First-principles data

a-In–Ga–Zn–O with cation ratio In:Ga:Zn = 2:1:3, Zn atom (bonded to 4 O and 1 H; to 4 O without the defect; 1.89 Å from the defect) at an O vacancy holding one H (charge +1; as H on metal; the missing O was bonded to 1 Ga and 2 Zn; nearest metals Ga at 1.8 Å, Zn at 1.9 Å, Zn at 2.1 Å, Zn at 2.9 Å and Ga at 3.3 Å)
functional: r²SCAN
remark: such values missed their lab check; a learned potential made the glass
⁶⁷Zn quadrupole coupling constant (C_Q): -17.9 MHz
EFG tensor asymmetry: 0.88